First-principles data

Formula; Space group; Functional; Result
Ta6Mo5Au; Immm; r²SCAN; volume 16.8 Å³ per atom
La3CuAl3; C2/m; r²SCAN; "interband ε2 (3 eV) 12; interband ε2 (5 eV) 6.7"
U2TiS5; Pnma; r²SCAN; formation energy -1.77 eV per atom
Sc2ZrCo; Pnma; r²SCAN; "plasma frequency 1.98 eV; rms Fermi velocity 1.76 ×10⁵ m/s; resistivity times mean free path 23.7 ×10⁻¹⁶ Ω m²; lowest plasma frequency 1.71 eV; highest plasma frequency 2.40 eV; resistivity times mean free path along best axis 16.9 ×10⁻¹⁶ Ω m²"
Hf2CrIr; Fm-3m; r²SCAN; "states at Fermi level with spin-orbit coupling 0.83 per eV per atom; cohesive energy with spin-orbit coupling 5.98 eV/atom"
CsV2TeO8; P-3; r²SCAN; "unscreened plasma energy of free electrons 1.08 eV; least unscreened plasma energy over polarisations 0.05 eV; lowest plasmon 0.55 eV; interband onset 1.22 eV; width of clear window above plasmon 0.67 eV; sunlight absorbed by an opaque piece 81 %"
K2LiCrBr6; P-3m1; r2SCAN+U+rVV10; mean electron effective mass 2.60 electron masses
Pm3TmS6; R-3; r2SCAN+rVV10 shifted to the HSE06 gap; "refractive index at long wavelengths 2.34; electronic permittivity 5.49; refractive index at 589 nm 2.47; birefringence at long wavelengths 0.035; birefringence at 589 nm 0.037; Abbe number 15"
GdAu2In; Fm-3m; r²SCAN; "elastic constant (C11) 118 GPa; elastic constant (C12) 86.8 GPa; elastic constant (C44) 28.4 GPa"
TlCuF5; C2/c; HSE06; sizes of the largest moments within atomic spheres (Cu) 0.83 μB
ilmenite-type NiMnO3; -; r2SCAN+U shifted to the HSE06 gap; "onset of direct absorption at 1 per μm 3.40 eV; computed onset above band gap 0.18 eV; onset of direct absorption at 10 per μm 3.47 eV; direct absorption at 589 nm 0.00 per μm; efficiency of an ideal solar cell 0.5 μm thick by direct absorption 1.6 %"
La3Cu4Ga4; Immm; r²SCAN; "colour CIELAB (L*) 74; colour CIELAB (a*) 3; colour CIELAB (b*) 4; colour CIELAB (C*) 4"
RbMn5Se8; C2/m; r²SCAN; volume 22.7 Å³ per atom
MgCoRhAl; F-43m; r²SCAN; "nearest neighbours (Co–Al) 2.59 Å; nearest neighbours (Mg–Co) 2.59 Å; nearest neighbours (Mg–Rh) 2.59 Å"
hexagonal Cu3P; -; r²SCAN; "electrons per atom (filled shells, Cu 3d) 9.7; band centre from the Fermi level (filled shells, Cu 3d) -3.75 eV; electrons per atom (filled shells, P 3p) 4.3; band centre from the Fermi level (filled shells, P 3p) -5.32 eV"
ScFe2SiC; Cmcm; r²SCAN; net magnetic moment 0.00 μB per atom